When interstitial Ar in ScAl in Pm-3m (under 1 bar of Ar, if no compound forms) is calculated with RPBE on rescaled r2SCAN geometries (remark: not checked against measurements), the log₁₀ ceq (dissolved Ar atoms per host atom, T = 100 °C) is -109.6, the log₁₀ ceq (dissolved Ar atoms per host atom, T = 400 °C) is -63.7 and the log₁₀ ceq (dissolved Ar atoms per host atom, T = 800 °C) is -42.4.